compound	space group	system	functional	remark	result
BaRhIrSn2	#119	-	PET-OMAD-S (machine-learned potential)	-	lowest q = 0 optical phonon frequency ν_opt (minus sign if imaginary) 72.57 cm⁻¹
Ni3Ag	#25	-	HISS	doubtful: the cell isn't fully relaxed	volume per atom 14.0 Å3/atom
Ca3Mn2N4	#12	ferromagnetic	r²SCAN	-	near-Fermi-level density of states (DOS, window half-width ≈ 0.4 eV) 0.447 states/eV per atom; degree of spin polarisation around E_F 6.08 %; largest single-site spin moment (m_max) 1.137 μ_B
FeTlAl	I4mm	-	MGGAC	-	near-Fermi-level density of states (DOS, window half-width ≈ 0.2 eV) 0.485 states/eV per atom; mean carrier speed at the Fermi energy 5.573 10⁵ m/s; degree of spin polarisation around E_F -15.43 %; largest single-site spin moment (m_max) 2.426 μ_B
ScNb4Fe5	#123	+2.4% strain along [100], no Poisson relaxation	r²SCAN	-	calculated bandgap 0.00 eV
Cr2TaNbC4	#10	-	MACE-MPA-0 (machine-learned potential)	-	volume per atom 9.8 Å3/atom
Ca4Zn2As2BiSb	#8	-	PBEsol+D3	-	calculated bandgap 0.34 eV
Mo2NiCo	P4/mmm	on the lattice of Mo2RhCo	GGA-PBEsol	-	bulk modulus B_0 200 GPa
KNiAu3C6N6	#149	-	BEEF-vdW	-	net spin moment 0.12 Bohr magnetons per atom
Sr3LiPd3	#63	-	LDA	-	near-Fermi-level density of states (DOS, window half-width ≈ 0.4 eV) 0.416 states/eV per atom
TaNb2Mo3	P2/m	-	r²SCAN	-	formation energy from the elements -0.09 eV atom⁻¹
Mn4CoNi7Al4	P-43m	-	GGA-PBEsol	-	calculated bandgap 0.00 eV
Co2NiCu3Sn2	#6	uniaxial strain ε = +0.5% along [001]	GGA-PBEsol	-	near-Fermi-level density of states (DOS, window half-width ≈ 0.2 eV) 0.758 states/eV per atom; degree of spin polarisation around E_F -37.60 %; largest single-site spin moment (m_max) 1.023 μ_B; energy relative to the unstrained structure 0.131 meV/atom; uniaxial stress σ (positive in tension) 0.708 GPa
Mg5Ru4In	#123	-	r2SCAN+SOC	-	near-Fermi-level density of states (DOS, window half-width ≈ 0.2 eV) 0.876 states/eV per atom
AuS2Cl	#20	-	LDA	-	median energy of optical excitations 2.242 eV
ordered AlSb0.5P0.5	#122	2 GPa	HSE	-	lattice constant a 9.886 Å; cell length c 8.193 Å; mass density 3.429 g/cc; mean distance to the closest neighbouring atom 2.429 Å; smallest first-neighbour distance of aluminum 2.376 Å; longest Al bond length in the first coordination shell 2.604 Å
MoFe3B4	Pm	-	MGGAC	-	calculated bandgap 0.00 eV
ordered CdS0.25Se0.75	#25	-	LDA	-	calculated bandgap 0.35 eV
Pb6S5Se	#12	uniaxial strain ε = -0.8% along [100]	GGA-PBEsol	-	energy relative to the unstrained structure 0.337 meV/atom; uniaxial stress σ (positive in tension) -0.492 GPa
Sr2RuPbO6	#123	-	GGA-PBEsol	-	net spin moment 0.24 Bohr magnetons per atom
Al4V3C6	#166	-	SevenNet-l3i5 (machine-learned potential)	-	Hill shear modulus 100.8 GPa; modulus of elasticity (Hill average) 258.3 GPa; single-crystal elastic constant C11 334.5 GPa; single-crystal elastic constant C12 161.0 GPa; single-crystal elastic constant C13 119.5 GPa; single-crystal elastic constant C33 308.5 GPa
ordered Mo0.75W0.25Te2	#44	(010)-plane biaxial strain: +0.75%	MS2	-	hole eff. mass (directional harmonic avg.) 1.378 mₑ
Mg2Sc2O5	#194	-	MN15-L	-	electron effective mass 0.78 mₑ
NaSrSb	#194	-	LDA	-	formation energy from the elements -0.89 eV atom⁻¹
HfWS4	#12	-	LAK	-	near-Fermi-level density of states (DOS, window half-width ≈ 0.2 eV) 0.496 states/eV per atom
ordered GeS0.5Se0.5	#160	-	LDA	-	bulk modulus B_0 46 GPa
Hf7AlC2N2	#25	(001)-plane biaxial strain: +3%	r2SCAN-L	-	near-Fermi-level density of states (DOS, window half-width ≈ 0.4 eV) 0.495 states/eV per atom
W2FePt9	#123	-	LDA	-	formation energy from the elements -0.15 eV atom⁻¹
Cs2La2SSe3	#156	-	optPBE-vdW	without LO-TO splitting	highest-frequency Γ mode without LO–TO splitting 226 cm⁻¹
BaCaRuInO6	#216	cell parameters taken from BaCaRuAlO6	rVV10	-	largest single-site spin moment (m_max) 1.934 μ_B
BaB2F8	#164	-	r2SCAN+rVV10	doubtful	hole eff. mass (directional harmonic avg.) 6.266 mₑ
LaCu6As2	#123	-	LDA (VWN)	-	near-Fermi-level density of states (DOS, window half-width ≈ 0.2 eV) 0.373 states/eV per atom